Within r2SCAN+rVV10, AgAu (space group R-3m) (remark: 51% if the elements aren't told apart) is found to have a Wulff area fraction of the main facet family of 34 %.
Hf3B3C (space group Cmcm) was studied in DFT (r2SCAN), where its Wulff shape elongation equals 1.05, its flatness of the equilibrium crystal shape equals 1.023, its weighted surface energy of the Wulff shape equals 2.45 J/m², its formation energy at a particle size of 5 nm equals -0.739 eV per atom and its equilibrium morphology sphericity equals 0.87.
TiNb₄In (space group Cmmm) was studied in DFT (r2SCAN), where its incompressibility equals 145 GPa.
Zr₂ZnN(0001) (space group P6₃/mmc) (slab: large) was studied in RPBE, where its adsorption energy of atomic hydrogen at the GGA-RPBE level equals -1.312 eV.
Within DFT (r2SCAN), ordered YSe₀.₂₅S₀.₇₅ (space group P6₃/mmc) is found to have an E_form of -2.21 eV per atom.
Within r2SCAN+rVV10, Ba₂ZnP₂(130) (space group Ibam) is found to have a surface formation energy of 0.64 J/m².
Within DFT (r2SCAN), chalcopyrite-type CuPN₂ is found to have an E_form of -0.27 eV per atom.
Within DFT (r2SCAN), Nb₄WSi₃ (space group I4/mcm) is found to have an O adsorption energy (r2SCAN) of -2.451 eV.